First-principles data

At the DFT (r2SCAN) level, MgRbHF₂ (space group P4/mmm, No. 123) shows an E_f of -2.45 eV/atom.
According to DFT (r2SCAN), InAuPd₆ (space group C2/m, No. 12) has an E_f of -0.29 eV/atom.